Calculated properties

| formula | method | remark | mean coordination | avg. bond length [Å] |
|---|---|---|---|---|
| non-crystalline Ni-Pd (50 at.% Pd, balance Ni) | r2SCAN | a learned potential made the glass | 12.133 | 2.621 |